Compound	System	Method	Remark	Result
freestanding Hf₀.₅Zr₀.₅O₂ membrane with (110) faces and 6 cation layers, derived from the tetragonal P42/nmc polymorph	Miller indices referred to a 3.6 × 3.6 × 5.2 Å cell, alternating Hf and Zr planes, 1 HF adsorbed per 26 Å² cell on each surface	r2SCAN+rVV10	not checked against measurements; it may have no barrier to the lower form; only metastable	mean cation Bader charge QB in cation layer 1 from the surface, averaged over the upper and lower faces 2.67 e; mean cation Bader charge QB in cation layer 2 from the surface, averaged over the upper and lower faces 2.68 e; mean cation Bader charge QB in cation layer 3 from the surface, averaged over the upper and lower faces 2.68 e
unsupported (001) nanosheet comprising 8 cationic layers of antipolar Pbca-HfO₂	hkl relative to a 10.0 Å × 5.2 Å × 5.0 Å cell, unpassivated	r2SCAN+rVV10	not checked against measurements	mean cation Bader charge QB in cation layer 1 from the surface, averaged over the upper and lower faces 2.59 e; mean cation Bader charge QB in cation layer 2 from the surface, averaged over the upper and lower faces 2.64 e; mean cation Bader charge QB in cation layer 3 from the surface, averaged over the upper and lower faces 2.66 e; mean cation Bader charge QB in cation layer 4 from the surface, averaged over the upper and lower faces 2.66 e
a free-standing (101) film of 8 cation layers cut from polar orthorhombic (Pca21) ZrO2	polar axis c, at +3% biaxial strain, with 1 × (OH⁻ added on the positive face and H⁺ added on the negative face) per 39 Å² cell	r2SCAN+rVV10	not checked against measurements	cation Bader charge averaged over cation layer 1 (layer 1 at the positive polar face) 2.64 e; cation Bader charge averaged over cation layer 2 (layer 1 at the positive polar face) 2.65 e; cation Bader charge averaged over cation layer 3 (layer 1 at the positive polar face) 2.68 e; cation Bader charge averaged over cation layer 4 (layer 1 at the positive polar face) 2.68 e; cation Bader charge averaged over cation layer 5 (layer 1 at the positive polar face) 2.68 e; cation Bader charge averaged over cation layer 6 (layer 1 at the positive polar face) 2.68 e